{"formula": "zinc zirconium titanium oxide Zn2ZrTiO6", "sg": "No. 146", "xc": "hybrid DFT (HSE06)", "wavenumber of the lowest-lying optical phonon at the Brillouin zone centre (negative if imaginary) [cm^-1]": 104.8}
{"formula": "aluminum niobium oxide AlNbO4", "sg": "No. 30", "xc": "hybrid DFT (HSE06)", "calculated electronic band gap [eV]": 4.7}
{"formula": "LiI", "sg": "P-3m1", "case": "+1% uniaxial strain along [1-100], other dimensions held", "xc": "DFT (LDA)", "calculated min. direct gap [eV]": 3.904, "lab value": "unstrained LiI (Fm-3m): band gap = 6.0 eV"}
{"formula": "B4NP2As", "sg": "R3m", "xc": "GFN1-xTB (tight binding)", "volume per atom [Å³/atom]": 11}
{"formula": "Sr2Sc2O5", "sg": "C2/m", "case": "at 10 GPa", "xc": "DFT (r2SCAN)", "remark": "without LO-TO splitting", "highest-frequency Γ mode without LO–TO splitting [cm^-1]": 626}
{"formula": "indium tin oxide InSnO3", "sg": "No. 162", "xc": "optPBE-vdW", "heat of formation [eV/atom]": -1.5}
{"formula": "titanium zirconium tantalum selenide TiZrTaSe6", "sg": "No. 156", "case": "+1.5% biaxial strain in the (0001) plane, other dimensions held", "xc": "optB88-vdW", "density of states within about 0.2 eV of the Fermi energy [states/eV per atom]": 0.413}
{"formula": "hafnium gallium carbide Hf2GaC", "sg": "No. 166", "case": "+1.5% uniaxial strain along [11-20]", "xc": "HISS", "density of states within about 0.2 eV of the Fermi energy [states/eV per atom]": 0.221, "Fermi velocity averaged over the Fermi surface [10⁵ m/s]": 6.884, "strain energy per atom [meV/atom]": 3.097, "uniaxial tensile stress (negative in compression) [GPa]": 4.019}
{"formula": "stannite Cu2CdSnSe4", "sg": "I-42m", "xc": "r2SCAN50", "calculated electronic band gap [eV]": 3.4, "lab value": "band gap = 0.94 eV (stannite, 300 K, direct, average or recommended value)"}
{"formula": "copper thallium aluminum selenide Cu2TlAlSe4", "sg": "No. 82", "xc": "DFT (r2SCAN)", "length of lattice vector a [Å]": 5.735, "lattice parameter c [Å]": 11.48, "crystallographic density D_x [g/cm^3]": 5.933, "mean nearest-neighbour distance [Å]": 2.451, "mean Se–neighbor distance (4 nearest neighbors) [Å]": 2.490}
{"formula": "Co2AlSi", "sg": "P4/mmm", "xc": "optB88-vdW", "density of states within about 0.2 eV of the Fermi energy [states/eV per atom]": 0.370, "Fermi velocity averaged over the Fermi surface [10⁵ m/s]": 4.616, "spin polarization near the Fermi level [%]": 32.16, "maximum site-projected spin moment [Bohr magnetons]": 0.599}
{"formula": "thallium palladium arsenide TlPd5As", "sg": "No. 123", "xc": "DFT (PBEsol)", "density of states within about 0.2 eV of the Fermi energy [states/eV per atom]": 0.151}
{"formula": "Sc5YN6", "sg": "P-3m1", "xc": "PET-OMAD-S (machine-learned potential)", "remark": "without LO-TO splitting", "highest-frequency Γ mode without LO–TO splitting [cm^-1]": 649}
{"formula": "BaSrAu4Ag2Zn4", "sg": "No. 12", "case": "at 1.5 GPa", "xc": "PET-OMAD-S (machine-learned potential)", "volume per atom [Å³/atom]": 20}
{"formula": "CsTlAg2Br3Cl", "sg": "No. 1", "xc": "PET-MAD-S 1.6 (machine-learned potential)", "heat of formation [eV/atom]": -1.1}
{"formula": "Ru7Ir intermetallic", "sg": "No. 42", "xc": "TM", "calculated electronic band gap [eV]": 0.0}